DFT results

Task: estimate the HSE06 result for CaCuAs (P63/mmc).
Answer: magnetic moment 0.00 μB/atom

Task: estimate the r2SCAN result for SrPdTl2 (Cmcm).
Answer: magnetic moment 0.00 μB/atom